Computed values

crystal, system, method, remark, result
GeH4(cr), "P212121 molecular crystal, primitive cell of 4 formula units", PBE0-D4//rev-vdW-DF2, the same calculation in rev-vdW-DF2 missed its lab check on differences between like compounds, "static energy of sublimation ΔE_sub, phonons and molecular vibrations excluded 22.1 kJ mol⁻¹; ΔH_sub(298 K) 17.4 kJ mol⁻¹; D4 dispersion contribution to the static sublimation energy 22.5 kJ mol⁻¹"
solid Sc(C5Me5)(C4H14NSi2)2 (C4H14NSi2 has SMILES C[SiH](C)[N-][SiH](C)C), "disordered molecular crystal modeled as ordered, space group P-1, 2 formula units in the primitive cell", r2SCAN+rVV10//rev-vdW-DF2, the same calculation in rev-vdW-DF2 missed its lab check on differences between like compounds, "static energy of sublimation ΔE_sub, phonons and molecular vibrations excluded 136.4 kJ mol⁻¹; enthalpy of sublimation at 298 K, estimated as the static sublimation energy minus 2RT 131.4 kJ mol⁻¹"